Ca₂MgSiTe in P4/nmm was studied in HSE06 hybrid DFT, where its calculated min. direct gap equals 0.45 eV, its crystal density equals 3.19 g/cm^3 and its energy relative to the most stable decomposition products equals 54 meV per atom.

Within HSE06 hybrid DFT, K₂HgZn₂GeTe₆ in C2/c is found to have a calculated min. direct gap of 1.25 eV.

Al₃VO₇ in R3m was studied in HSE06 hybrid DFT, where its calculated min. direct gap equals 4.96 eV.

Tl₂NiAs₄Se₈ in P1̄ was studied in HSE06 hybrid DFT, where its calculated min. direct gap equals 1.70 eV and its calculated band-gap energy (incl. SOC) equals 1.41 eV.

Within HSE06 hybrid DFT, Zn₄CoS₅ in I4̄ is found to have a calculated min. direct gap of 3.48 eV.

Within HSE06 hybrid DFT, CsTlCdTe2Se in Cc is found to have a calculated min. direct gap of 1.20 eV.

TaBP₂O₉ in P2/c was studied in HSE06 hybrid DFT, where its calculated min. direct gap equals 5.83 eV.

Th2S3-type Ti₂O₃ was studied in r²SCAN+U, where its calculated min. direct gap equals 0.56 eV.

Within r²SCAN+rVV10, MgGe2B12 in Imma is found to have a calculated min. direct gap of 1.04 eV.

Within r²SCANh, BaAu₂O₄ in I4₁/a is found to have a calculated min. direct gap of 2.80 eV, a calculated band-gap energy (incl. SOC) of 2.67 eV, a crystal density of 9.26 g/cm^3 and an energy relative to the most stable decomposition products of -226 meV per atom.

2H delafossite CuCoO₂ (NM calculation) was studied in r²SCAN+U, where its calculated min. direct gap equals 2.39 eV.

CsRb₄SnP₃ in P2₁/c was studied in HSE06 hybrid DFT, where its calculated min. direct gap equals 1.56 eV.

HgB₂Se₂ in R3̄m was studied in HSE06+D3, where its calculated min. direct gap equals 0.97 eV, its crystal density equals 7.03 g/cm^3 and its energy relative to the most stable decomposition products equals 77 meV per atom.

Within r²SCANh, BaCd(O₂)₂ in I4₁/a is found to have a calculated min. direct gap of 2.78 eV, a crystal density of 5.29 g/cm^3 and an energy relative to the most stable decomposition products of 517 meV per atom.

Sr₂InO(OH)₃ in R3m was studied in HSE06 hybrid DFT, where its calculated min. direct gap equals 2.47 eV.

Within HSE06 hybrid DFT, Zn2BeS3 in P-4m2 is found to have a calculated min. direct gap of 3.78 eV, a crystal density of 3.63 g/cm^3 and an energy relative to the most stable decomposition products of 38 meV per atom.

(NO₂)(SO₃F) in R3m was studied in HSE06 hybrid DFT, where its calculated min. direct gap equals 3.00 eV.

Within HSE06 hybrid DFT, Se₁₁S in P2 is found to have a calculated min. direct gap of 1.83 eV.

Cs₂MgCl₄ in Pnma was studied in r2SCAN meta-GGA, where its calculated min. direct gap equals 5.81 eV.

PbSc₂O₄ in Pnma was studied in B3LYP, where its calculated min. direct gap equals 4.46 eV, its calculated band-gap energy (incl. SOC) equals 3.68 eV, its crystal density equals 6.53 g/cm^3 and its energy relative to the most stable decomposition products equals 118 meV per atom.

Within HSE06 hybrid DFT, Li2Cd(CN2)2 in P-3m1 is found to have a calculated min. direct gap of 4.39 eV, a crystal density of 3.21 g/cm^3 and an energy relative to the most stable decomposition products of 55 meV per atom.

GaSiAsSe in P3̄m1 was studied in HSE06 hybrid DFT, where its calculated min. direct gap equals 1.59 eV.

TiV₂O₇ in C2 was studied in r²SCAN+U, where its calculated min. direct gap equals 2.71 eV.

BaB₂N₂F₂ in P3̄ was studied in HSE06 hybrid DFT, where its calculated min. direct gap equals 6.05 eV and its calculated band-gap energy (incl. SOC) equals 5.72 eV.

Al4As2S3 in Imm2 was studied in HSE06 hybrid DFT, where its calculated min. direct gap equals 2.47 eV.

Experimentally, K2C2 (I41/acd) has a density of 1.62 g/cm³ (X-ray). Within HSE06 hybrid DFT, K₂C₂ in I4₁/acd is found to have a calculated min. direct gap of 4.55 eV and a crystal density of 1.61 g/cm^3.

Mg₃Sb₂ in P2/m was studied in HSE06 hybrid DFT, where its calculated min. direct gap equals 1.09 eV.

MgHg₃As₁₆ in P1 was studied in HSE06 hybrid DFT, where its calculated min. direct gap equals 1.18 eV.

CsTl₃Br₄ in Pm3̄m was studied in HSE06 hybrid DFT, where its calculated min. direct gap equals 2.98 eV.

Within HSE06 hybrid DFT, AgAlP₂Se₆ in P3̄1c is found to have a calculated min. direct gap of 2.35 eV, a crystal density of 4.21 g/cm^3 and an energy relative to the most stable decomposition products of -27 meV per atom.

Within HSE06 hybrid DFT, GeNbCl₅F₃ in P1̄ is found to have a calculated min. direct gap of 2.94 eV.

Measurements on Ga2O3 (R-3c) find a smallest direct gap of 5.3 eV (α (corundum)). Within HSE06 hybrid DFT, alpha-Ga2O3 in R-3c is found to have a calculated min. direct gap of 4.87 eV.